TaWTi2C4 [R3m] by vdW-DF3-opt1 => ΔH_f -0.67 eV atom⁻¹